First-principles data

bare α-quartz SiO2(0001), closed by siloxane bridges, band of the symmetric C-H stretch of CH3 bonded to Si (3 modes per cell) at the reacting site after the step SiMe3(NMe2) → SiMe3* + NMe2*, 1.4 nm² cell by PBEsol (remark: not checked against measurements; the product may have lower forms) => out-of-plane IR intensity per cell 3.5 km/mol
Si(110) covered with hydrogen except at the reacting site, band of the bend of SiH bonded to Ge and two Si (2 modes per cell) beside the reacting site before the step B2H6(g) → BH3* + BH3(g) (at two bonded surface atoms (bare Ge and bare Ge)), 1.3 nm² surface cell by PBEsol (remark: not checked against measurements; rough, from few k-points) => IR intensity per cell summed over both in-plane directions 510 km/mol
β-Si3N4(0001) surface terminated with 6.0 NH2 and 6.0 NH per nm², band of the symmetric Si-N stretch of NH bonded to two Si (mixed with the symmetric Si-C stretch of CH3 bonded to Si; rock of CH3 bonded to Si; one mode per cell) at the reacting site after the step N-H* + SiMe2(NMe2)2 → N-SiMe2(NMe2)* + HNMe2, 1.5 nm² surface cell by PBEsol (remark: not checked against measurements; the product may have lower forms; less sure, as it couples to atoms that were held) => out-of-plane IR intensity per cell 1.1 km/mol